Calculated properties

GaAs (space group F-43m, cubic), Zn interstitial at the Ga-core 90° Shockley partial dislocation, Burgers vector 1/6⟨112⟩, line along ⟨110⟩, glide plane (111), core structure: glide set, with the double-period reconstruction, one defect per 16.0 Å of line; r2SCAN (remark: not checked against measurements; includes the potential of a charged line, which depends on the cell); ε(+2/0) − E_VBM,bulk at the core 0.64 eV
Si (space group Fd-3m, cubic), Cu on an interstitial site at the Shockley partial with a 30° angle between Burgers vector and dislocation line, Burgers vector 1/6⟨112⟩, line along ⟨110⟩, glide plane (111), core structure: glide set, with its core atoms paired along the line, one defect per 15.4 Å of line; r2SCAN (remark: not checked against measurements); ε(+1/0) − E_VBM,bulk at the core 0.63 eV; bulk defect level (+1/0) above Ev 0.66 eV
SiC (space group P6_3mc, hexagonal), Si vacancy at the Si core of the Frank partial of vacancy type, 4H polytype, Burgers vector 1/4[0001], line along ⟨11-20⟩, fault plane (0001), lowest core structure found, one defect per 12.3 Å of line; r2SCAN (remark: not checked against measurements; a neighbour fills the vacancy at the core or in the bulk); ε(+2/+1) − E_VBM,bulk at the core 0.81 eV; ε(+1/0) − E_VBM,bulk at the core 1.31 eV; ε(0/-1) − E_VBM,bulk at the core 1.55 eV; bulk defect level (+2/+1) above Ev 0.93 eV; bulk defect level (+1/-1) above Ev 1.42 eV; bulk defect level (-1/-2) above Ev 2.01 eV